{"formula": "amorphous SiO2 with a methylated surface, used as a model of SiOCH, having 2.8 Si-CH3 and 1.4 OH per square nanometer", "case": "reaction O-H* + MoOCl4 → O-MoOCl3* + HCl, 1.45 nm² periodic slab, gas held at 10 Pa", "xc": "transition-state theory on r2SCAN+rVV10", "remark": "this method missed its lab check on sticking probabilities; one patch of a glass that a learned potential made; the slab may have a lower form", "log10 of the site-normalized net reaction rate in s⁻¹ at 150 °C, with competing channels neglected": 1.0, "log10 of the site-normalized net reaction rate in s⁻¹ at 250 °C, with competing channels neglected": 0.6, "log10 of the site-normalized net reaction rate in s⁻¹ at 350 °C, with competing channels neglected": 0.4, "log10 of the site-normalized net reaction rate in s⁻¹ at 450 °C, with competing channels neglected": 0.3}